DFT results

[r2SCAN+U] monoclinic zinc nickel aluminum oxide ZnNiAlO4 (C2/c), at T = 300 K: lattice thermal conductivity within one 100 nm grain (a) = 13 W/(m K), lattice thermal conductivity within one 100 nm grain (b) = 12 W/(m K), lattice thermal conductivity within one 100 nm grain (c) = 13 W/(m K)
[r2SCAN meta-GGA] ZnSnAsP (I212121), at 600 K: lattice thermal conductivity within one 100 nm grain (a) = 4.0 W/(m K), lattice thermal conductivity within one 100 nm grain (b) = 4.3 W/(m K), lattice thermal conductivity within one 100 nm grain (c) = 3.8 W/(m K)
[r2SCAN meta-GGA] Ca2Al2SiO7 (P21), at 300 K: lattice thermal conductivity within one 100 nm grain (a) = 1.4 W/(m K), lattice thermal conductivity within one 100 nm grain (b) = 2.0 W/(m K), lattice thermal conductivity within one 100 nm grain (c) = 2.0 W/(m K)
[r2SCAN meta-GGA] monoclinic BaSi(PO4)2 (C2/m), at T = 300 K: lattice thermal conductivity within one 100 nm grain (a) = 4.0 W/(m K), lattice thermal conductivity within one 100 nm grain (b) = 6.9 W/(m K), lattice thermal conductivity within one 100 nm grain (c) = 2.0 W/(m K)
[r2SCAN+U] orthorhombic zinc iron gallium oxide ZnFeGaO4 (Imma), at T = 600 K: lattice thermal conductivity within one 100 nm grain (a) = 5.5 W/(m K), lattice thermal conductivity within one 100 nm grain (b) = 5.4 W/(m K), lattice thermal conductivity within one 100 nm grain (c) = 5.4 W/(m K)
[r2SCAN meta-GGA] rhombohedral copper fluoride CuF3 (R-3c), at T = 300 K: lattice thermal conductivity within one 100 nm grain (a) = 9.1 W/(m K), lattice thermal conductivity within one 100 nm grain (b) = 9.1 W/(m K), lattice thermal conductivity within one 100 nm grain (c) = 14 W/(m K)
[r2SCAN meta-GGA] kesterite Ag2ZnGeS4 (I-4), at 300 K: lattice thermal conductivity within one 100 nm grain (a) = 0.68 W/(m K), lattice thermal conductivity within one 100 nm grain (b) = 0.68 W/(m K), lattice thermal conductivity within one 100 nm grain (c) = 0.56 W/(m K)
[r2SCAN meta-GGA] trigonal palladium iridium fluoride PdIr2F9 (P321), at T = 300 K: lattice thermal conductivity within one 100 nm grain (a) = 2.3 W/(m K), lattice thermal conductivity within one 100 nm grain (b) = 2.3 W/(m K), lattice thermal conductivity within one 100 nm grain (c) = 3.9 W/(m K)